DFT results

Task: estimate the PBE result for Mg2Cd2HgS5 (P3m1).
Answer: conduction-band effective mass 0.16 m₀

Q: What does rev-vdW-DF2 give for As2 Ga3 P1 (Cm, monoclinic) (uniaxial [001] strain of -1.2%)?
A: The conduction-band effective mass is 0.03 m₀.

Task: estimate the LDA result for HfGeO4 (I-4m2).
Answer: conduction-band effective mass 0.52 m₀

Q: What does PBE give for Ba1 Hf1 O6 Pb1 Sr1 (Pmm2, orthorhombic)?
A: The conduction-band effective mass is 0.28 m₀.

Task: estimate the GLLB-SC result for Cs2 Hf1 S3 (P21/m, monoclinic) (uniaxial [001] strain of -1.5%).
Answer: conduction-band effective mass 0.82 m₀

Q: What does PBEsol give for titania (TiO2) (Fd-3m, cubic)?
A: The conduction-band effective mass is 0.92 m₀.
When TiO2 (anatase, I41/amd) is measured, the electron mass is 1 m_e (smallest effective mass, slightly oxygen-deficient).

Q: What does r²SCAN give for Br1 Cs2 I5 Ti1 (I4mm, tetragonal) (remark: doubtful)?
A: The conduction-band effective mass is 1.69 m₀.

Task: estimate the PBEsol result for H1 La1 O1 (Fddd, orthorhombic) (at 12 gigapascals).
Answer: conduction-band effective mass 0.49 m₀

Task: estimate the PBE result for Al1 Ga1 In1 N3 (Cm, monoclinic).
Answer: conduction-band effective mass 0.15 m₀

Q: What does PBEsol give for ordered Zr0.5Ti0.5O2 (Cmmm, orthorhombic) (remark: doubtful)?
A: The conduction-band effective mass is 0.90 m₀.

Task: estimate the PBEsol result for Tl2YAuCl6 (Fm-3m).
Answer: conduction-band effective mass 0.48 m₀

Task: estimate the PBEsol result for Ge2HfZrO6 (P4mm).
Answer: conduction-band effective mass 0.55 m₀

Task: estimate the GLLB-SC result for B1 Be2 F2 O3 Rb1 (R32, rhombohedral).
Answer: conduction-band effective mass 0.60 m₀

Task: estimate the PBEsol result for magnesium metasilicate (MgSiO3) (C2/m, monoclinic) (+4.5% equibiaxial strain in (001)).
Answer: conduction-band effective mass 0.43 m₀

Q: What does PBEsol give for lead zirconate titanate 50/50 (Pb2ZrTiO6) (I4mm, tetragonal) (under biaxial strain of +2% in the (001) plane, other dimensions fixed) (remark: doubtful)?
A: The conduction-band effective mass is 0.90 m₀.

Task: estimate the LDA result for Al7 As1 P6 (R3m, rhombohedral).
Answer: conduction-band effective mass 0.32 m₀